First-principles data

| compound | case | method | remark | relative TS energy ΔETS (w.r.t. the gas-phase reactant and guest-free glass) [eV] | Ea (from the molecule's lowest state next to the bond) [eV] |
|---|---|---|---|---|---|
| Si-rich hydrogenated amorphous silicon nitride (a-SiN:H, 13 at.% H, Si52N56H16 supercell) | reaction Si-H + HF → Si-F + H2 of one molecule with one Si-H bond, at one 1.49 Å bond picked for a low transition state, with the attacked Si bonded to 1 H, 2 N and 1 Si, and the leaving H to 1 Si | r2SCAN on r2SCAN+rVV10 geometries | barely checked against measurements; the glass is a bond-switching model; probably about 0.2 eV too low, to judge by coupled cluster on molecules | 0.64 | 1.11 |